Simulation summary

Within TASK, an O vacancy near the interface of monoclinic ZrO2(001) on amorphous SiO2 (0.6 Å into the amorphous SiO2 from interface 1, at a site bonded to 1 Si + 1 Zr) (remark: one site in one model; one charge is only metastable; the same calculation in HSE06 missed its lab check) is found to have a Fermi level above the monoclinic ZrO2 VBM at which charge states -1 and -2 have equal formation energy of 5.37 eV.